- Al2In4P5As (#156): r2SCAN electron effective mass 0.11 m0
- ZnNa2Br4 (#65), (001) in-plane biaxial strain of -1%: r2SCAN electron effective mass 0.40 m0
- BaSnTi2O6 (Cm): PBEsol (remark: doubtful: it relaxed to a cell whose proportions differ from the given one's by over 8%) electron effective mass 0.84 m0
- CaAl2ZrO6 (P4/mmm), on the lattice of SrAl2ZrO6: PBEsol electron effective mass 0.61 m0